DFT results

When Hf5ZrN8 [I-4, no. 82] is calculated with PBE, the ΔH_mix relative to Hf3N4 (I-43d) and Zr3N4 (I-43d) is 0.228 meV per atom.